## TaWS2Se2 (P3m1, #156)
LDA results
N(E) within ~0.2 eV of E_F: 0.433 states/eV per atom

## PdPtSi (P-62m, #189), lattice fixed to that of PdNiSi
PBEsol results
N(E) within ~0.2 eV of E_F: 0.149 states/eV per atom

## C15 HfMo2
r2SCAN results
N(E) within ~0.2 eV of E_F: 0.489 states/eV per atom

## LaGa6 (Pm-3m)
r²SCAN+rVV10 results
remark: doubtful: the average over energy may be far from the value at the Fermi level itself, and can even change the other way
N(E) within ~0.2 eV of E_F: 2.570 states/eV per atom

## SrNbSbS6 (P312, #149), uniaxial strain ∥ [0001]: +3%
PBEsol results
remark: doubtful
N(E) within ~0.2 eV of E_F: 0.104 states/eV per atom

## La2FeAlO6 (P4/mmm, #123), under 12 GPa
RPBE results
N(E) within ~0.2 eV of E_F: 0.251 states/eV per atom
degree of spin polarisation around E_F: -55.53 %
largest atomic spin magnetic moment: 2.105 Bohr magnetons

## Zn2NF (P-4m2), at 5 GPa
LDA results
N(E) within ~0.2 eV of E_F: 0.107 states/eV per atom

## FePtPdNi (Pmmm)
LAK results
N(E) within ~0.2 eV of E_F: 0.532 states/eV per atom
mean carrier speed at the Fermi energy: 4.111 10⁵ m/s
degree of spin polarisation around E_F: -59.94 %
largest atomic spin magnetic moment: 3.471 Bohr magnetons

## ScTaBi2Cl2 (P2/m, #10)
rev-vdW-DF2 results
N(E) within ~0.2 eV of E_F: 0.465 states/eV per atom

## ScTaPd6 (P4/mmm, #123), uniaxial strain ∥ [001]: +4.5%
LDA results
remark: doubtful
N(E) within ~0.2 eV of E_F: 0.227 states/eV per atom

## WNiAl3 (I4mm), at 7.5 GPa
PBE results
N(E) within ~0.2 eV of E_F: 0.615 states/eV per atom

## WReTe4 (P-6m2, #187), under 0.5 GPa
r²SCAN+rVV10 results
N(E) within ~0.2 eV of E_F: 0.301 states/eV per atom
degree of spin polarisation around E_F: 78.57 %
largest atomic spin magnetic moment: 1.024 Bohr magnetons

## V2MnFe (P4/mmm, #123)
vdW-DF-C09 results
N(E) within ~0.2 eV of E_F: 0.950 states/eV per atom
mean carrier speed at the Fermi energy: 2.534 10⁵ m/s
degree of spin polarisation around E_F: 42.80 %
largest atomic spin magnetic moment: 0.631 Bohr magnetons

## MgCoAsCl (P3m1, #156)
SCAN results
N(E) within ~0.2 eV of E_F: 0.265 states/eV per atom
mean carrier speed at the Fermi energy: 5.994 10⁵ m/s
degree of spin polarisation around E_F: -18.74 %
largest atomic spin magnetic moment: 1.833 Bohr magnetons

## HfZrTiN3 (I4mm, #107), (100) plane strained biaxially by +1.5%
PBEsol results
N(E) within ~0.2 eV of E_F: 0.352 states/eV per atom
E_strain: 7.614 meV atom⁻¹
half-trace of the in-plane stress tensor (compression negative): 7.451 GPa

## TiMo2CrB4 (Amm2), -1% biaxial strain in the (100) plane
PBE results
N(E) within ~0.2 eV of E_F: 0.558 states/eV per atom
E_strain: 3.876 meV atom⁻¹
half-trace of the in-plane stress tensor (compression negative): -6.155 GPa

## ZrTaC2 (R-3m, #166)
PBE results
N(E) within ~0.2 eV of E_F: 0.293 states/eV per atom
mean carrier speed at the Fermi energy: 7.149 10⁵ m/s

## 1T-TiSe2 (P-3m1), at 2 GPa
LDA results
N(E) within ~0.2 eV of E_F: 0.330 states/eV per atom
mean carrier speed at the Fermi energy: 4.709 10⁵ m/s

## CoNi (R-3m, #166)
WC results
N(E) within ~0.2 eV of E_F: 1.079 states/eV per atom
mean carrier speed at the Fermi energy: 3.483 10⁵ m/s
degree of spin polarisation around E_F: -71.26 %
largest atomic spin magnetic moment: 1.628 Bohr magnetons
expt.: CoNi (Fm-3m): ordered moment = 1.8 μB (for Co, neutron diffraction)

## CsCl-type RuSi (Pm-3m, #221), (001) plane strained biaxially by +1%
PBE results
remark: doubtful: the k-mesh, or the interpolation on it, may be too coarse
N(E) within ~0.2 eV of E_F: 0.142 states/eV per atom

## CoAg (P-6m2, #187), uniaxial strain ∥ [11-20]: -2%
WC results
N(E) within ~0.2 eV of E_F: 1.125 states/eV per atom
mean carrier speed at the Fermi energy: 3.058 10⁵ m/s
degree of spin polarisation around E_F: -73.96 %
largest atomic spin magnetic moment: 1.789 Bohr magnetons

## W
revPBE results
N(E) within ~0.2 eV of E_F: 0.443 states/eV per atom
mean carrier speed at the Fermi energy: 8.237 10⁵ m/s

## YLi2B2C (I4/mmm, #139), lattice fixed to that of YNi2B2C
PBE results
N(E) within ~0.2 eV of E_F: 0.290 states/eV per atom

## In2Te3, two-dimensional (2D) nanosheet
LDA results
N(E) within ~0.2 eV of E_F: 0.401 states/eV per atom